Calculated properties

Ge(001)-(2×1) with all other surface sites capped by Cl, reaction BH3(g) → BH2* + H* (dissociative adsorption) at the two atoms of one dimer (bare Ge and bare Ge), surface supercell of 2.56 nm² by HSE06-D3(BJ)//r²SCAN+rVV10 with a ωB97M-V cluster correction (remark: r2SCAN+rVV10 missed its lab check on barriers) -> Ea (relative to the adsorbed state) -0.02 eV, transition state energy with respect to the isolated reactants -1.31 eV
low-cristobalite SiO2(101) surface with 4.9 F per 100 Å², etch step (*O)SiF3 + CHF3(g) → *OCHF2 + SiF4(g) (CHF3 breaking the last Si-O back bond; once the site has reacted with 2 HF), in-plane cell area of 1.63 nm² by HSE06-D3(BJ)//r²SCAN+rVV10 (remark: r2SCAN+rVV10 missed its lab check on barriers) -> forward barrier from the adsorbed state 2.77 eV, barrier height relative to the separated reactants 2.62 eV, transition-state energy relative to the adsorbed products 2.78 eV, effective barrier (largest energy rise from an earlier to a later state along the pathway, including desorption) 2.77 eV
H-covered Si(110) with one adatom bound to each topmost Si, etch step (*Si)(*SiH)2Si(OH) + H2O(g) + NH3(g) → (*Si)(*SiH)Si(OH)2 + *SiH2 + NH3(g) (H2O breaking the Si-Si chain bond, with NH3 as the proton's relay), in-plane cell area of 1.25 nm² by HSE06-D3(BJ)//r²SCAN+rVV10 (remark: r2SCAN+rVV10 missed its lab check on barriers) -> forward barrier from the adsorbed state 2.45 eV, barrier height relative to the separated reactants 1.53 eV, transition-state energy relative to the adsorbed products 1.71 eV
β-Si3N4(0001) at surface densities of 6.0 Cl nm⁻² and 6.0 NH nm⁻², etch step (*N)2(*NH)SiCl + H2O(g) → (*N)2(*NH)Si(OH) + HCl(g) (H2O replacing Cl), in-plane cell area of 1.50 nm² by HSE06-D3(BJ)//r²SCAN+rVV10 (remark: r2SCAN+rVV10 missed its lab check on barriers) -> forward barrier from the adsorbed state 1.42 eV, barrier height relative to the separated reactants 1.27 eV, transition-state energy relative to the adsorbed products 1.72 eV, effective barrier (largest energy rise from an earlier to a later state along the pathway, including desorption) 1.42 eV